Simulation summary

[r2SCAN] cubic Laves phase Fe2Hf: average volume per atom = 14.5 Å3/atom
[Boltzmann equation in r²SCAN] kesterite SnZnCu2Se4 (I-4): relative coherence contribution to the lattice thermal conductivity at 300 K (BTE, r2SCAN) = 2.00 %, mean relative phonon linewidth at 300 K (BTE, r2SCAN) = 2.60 %
[r2SCAN] zirconium aluminum carbide ZrAl8C7 (R-3m): bulk modulus K = 179 GPa
[r2SCAN] elpasolite InNaCs2Cl6: shear modulus G = 13 GPa, elastic modulus (E) = 33 GPa